Within r²SCAN ΔSCF, an O atom (neighbours Ga at 1.88 Å (which has 4 O), Ga at 1.97 Å (5 O), In at 2.24 Å (5 O), In at 2.55 Å (6 O)) in amorphous InGaZnO4 generated with a cooling rate of 270 K/ps (defect-free, quenched sample 3) (remark: not checked against measurements; a learned potential made the glass) is found to have a core-level O 1s binding-energy shift (relative to its element's mean in the defect-free film) of 0.20 eV.